Computed values

HSE06 + one-dimensional multiphonon theory gives Ca replacing Al in alpha-Al2O3 (net spin 1 μB at charge 0 and 0 μB at charge -1) (remark: from an extrapolated curve; near or past the s-wave limit, so it only shows fast capture; such values missed their lab check badly, and real capture can be far faster) a direct multiphonon hole capture cross-section at 300 K, charge state -1 of 1.3e-13 cm², a direct multiphonon hole capture cross-section at 150 K, charge state -1 of 2.7e-13 cm², a direct multiphonon hole capture cross-section at 450 K, charge state -1 of 8.1e-14 cm², a Cp (300 K, direct multiphonon capture, defect charge q = -1 before capture) of 1e-06 cm³/s and an activation energy of the hole capture cross section near 300 K for charge state -1 of -0.03 eV.

DD-r2SCAN + one-dimensional multiphonon theory with HSE06 coupling predicts that Cu replacing Ga in monoclinic Ga2O3 (on the Ga site with 6 O neighbours at a mean 2.00 Å, net spin 2 μB at charge 0 and 1 μB at charge -1) (remark: the host also self-traps holes; other routes probably dominate; such values missed their lab check badly, and real capture can be far faster) has a direct multiphonon hole capture cross-section at 300 K, charge state -1 of 2.1e-20 cm².

HSE06 + one-dimensional multiphonon theory gives an Ir interstitial defect in baddeleyite-type HfO2 (net spin 0 μB at charge +3 and 1 μB at charge +2) (remark: a lower electronic state was found; from an extrapolated curve; other routes probably dominate; such values missed their lab check badly, and real capture can be far faster) a σn (direct multiphonon, 300 K, q = +3) of 2.2e-20 cm², a σn (direct multiphonon, 150 K, q = +3) of 1.2e-20 cm², a σn (direct multiphonon, 450 K, q = +3) of 4.5e-20 cm², a Cn (300 K, direct multiphonon capture, defect charge q = +3 before capture) of 2e-13 cm³/s and an Ea of the electron capture cross section around 300 K, defect initially in charge state +3 of 0.04 eV.

DD-r2SCAN + one-dimensional multiphonon theory with HSE06 coupling predicts that interstitial Mo in 4H-SiC in P63mc (net spin 1 μB at charge +1 and 0 μB at charge 0) (remark: other routes probably dominate; depends on where the coupling is taken; such values missed their lab check badly, and real capture can be far faster) has a σn (direct multiphonon, 300 K, q = +1) of 2e-21 cm².

r2SCAN + one-dimensional multiphonon theory with HSE06 coupling predicts that Ge replacing Al in wurtzite AlN (net spin 1 μB at charge 0 and 0 μB at charge -1) (remark: one charge is never the lowest (negative U); one vibration describes it poorly; near or past the s-wave limit, so it only shows fast capture; depends on where the coupling is taken; such values missed their lab check badly, and real capture can be far faster) has a σn (direct multiphonon, 300 K, q = 0) of 2.2e-14 cm².

HSE06 + one-dimensional multiphonon theory gives an oxygen–gallium divacancy in InGaZnO4 in P2/m, #10 (with its cations ordered, on the O site with 2 Ga + 2 Zn neighbours at a mean 1.99 Å, net spin 1 μB at charge 0 and 0 μB at charge -1) (remark: the carrier changes its orbital on the way; from an extrapolated curve; near or past the s-wave limit, so it only shows fast capture; depends on where the coupling is taken; such values missed their lab check badly, and real capture can be far faster) a direct multiphonon hole capture cross-section at 300 K, charge state -1 of 1.3e-13 cm², a direct multiphonon hole capture cross-section at 150 K, charge state -1 of 2.2e-13 cm², a direct multiphonon hole capture cross-section at 450 K, charge state -1 of 9.2e-14 cm², a Cp (300 K, direct multiphonon capture, defect charge q = -1 before capture) of 1e-06 cm³/s and an activation energy of the hole capture cross section near 300 K for charge state -1 of -0.02 eV.

r2SCAN + one-dimensional multiphonon theory with HSE06 coupling gives Ti replacing Si in β-Si3N4 (net spin 0 μB at charge 0 and 1 μB at charge -1) (remark: such values missed their lab check badly, and real capture can be far faster) a σn (direct multiphonon, 300 K, q = 0) of 3.9e-17 cm².

r2SCAN + one-dimensional multiphonon theory with HSE06 coupling predicts that an Ag interstitial defect in α-quartz SiO2 (net spin 1 μB at charge 0 and 0 μB at charge -1, in a metastable form at charge -1) (remark: one charge is never the lowest (negative U); near or past the s-wave limit, so it only shows fast capture; such values missed their lab check badly, and real capture can be far faster) has a σn (direct multiphonon, 300 K, q = 0) of 9.2e-14 cm².

DD-r2SCAN + one-dimensional multiphonon theory with HSE06 coupling gives a Ta interstitial defect in c-Si (net spin 3 μB at charge +2 and 2 μB at charge +1) (remark: the spin is unsure; other routes probably dominate; such values missed their lab check badly, and real capture can be far faster) a direct multiphonon hole capture cross-section at 300 K, charge state +1 of 3.6e-18 cm².

HSE06 + one-dimensional multiphonon theory predicts that Ir replacing Ga in wurtzite GaN (net spin 1 μB at charge +1 and 2 μB at charge 0) (remark: from an extrapolated curve; other routes probably dominate; such values missed their lab check badly, and real capture can be far faster) has a σn (direct multiphonon, 300 K, q = +1) of 1e-15 cm², a σn (direct multiphonon, 150 K, q = +1) of 9.3e-16 cm², a σn (direct multiphonon, 450 K, q = +1) of 1.5e-15 cm², a Cn (300 K, direct multiphonon capture, defect charge q = +1 before capture) of 2.7e-08 cm³/s, an Ea of the electron capture cross section around 300 K, defect initially in charge state +1 of 0.02 eV and a direct multiphonon hole capture cross-section at 300 K, charge state 0 of 5e-21 cm².

DD-r2SCAN + one-dimensional multiphonon theory with HSE06 coupling predicts that interstitial H in Si2N2O in Cmc21 (net spin 0 μB at charge +1 and 1 μB at charge 0) (remark: a lower electronic state was found; one charge is never the lowest (negative U); the carrier changes its orbital on the way; one vibration describes it poorly; from an extrapolated curve; other routes probably dominate; such values missed their lab check badly, and real capture can be far faster) has a σn (direct multiphonon, 300 K, q = +1) of 1.1e-14 cm².

DD-r2SCAN + one-dimensional multiphonon theory with HSE06 coupling gives an O self-interstitial in bixbyite In2O3 (net spin 1 μB at charge -1 and 0 μB at charge -2) (remark: one charge is never the lowest (negative U); such values missed their lab check badly, and real capture can be far faster) a σn (direct multiphonon, 300 K, q = -1) of 3.6e-18 cm².

DD-r2SCAN + one-dimensional multiphonon theory with HSE06 coupling predicts that a vacancy on the Zn sublattice in wurtzite ZnO (net spin 1 μB at charge -1 and 0 μB at charge -2) (remark: the carrier changes its orbital on the way; such values missed their lab check badly, and real capture can be far faster) has a σn (direct multiphonon, 300 K, q = -1) of 1.5e-19 cm².

HSE06 + one-dimensional multiphonon theory gives a Ge self-interstitial in zinc blende Si0.5Ge0.5 (an ordered alloy, net spin 1 μB at charge +1 and 0 μB at charge 0, in a metastable form at charge +1) (remark: one charge is never the lowest (negative U); the same atoms are lower as another defect; one vibration describes it poorly; from an extrapolated curve; other routes probably dominate; such values missed their lab check badly, and real capture can be far faster) a σn (direct multiphonon, 300 K, q = +1) of 3.7e-19 cm², a σn (direct multiphonon, 150 K, q = +1) of 2.4e-22 cm², a σn (direct multiphonon, 450 K, q = +1) of 1.2e-17 cm², a Cn (300 K, direct multiphonon capture, defect charge q = +1 before capture) of 7.6e-12 cm³/s and an Ea of the electron capture cross section around 300 K, defect initially in charge state +1 of 0.25 eV.

DD-r2SCAN + one-dimensional multiphonon theory with HSE06 coupling gives Al replacing La in hexagonal La2O3 in P-3m1, #164 (net spin 1 μB at charge +1 and 0 μB at charge 0) (remark: the host also self-traps holes; from an extrapolated curve; such values missed their lab check badly, and real capture can be far faster) a direct multiphonon hole capture cross-section at 300 K, charge state 0 of 6.6e-15 cm².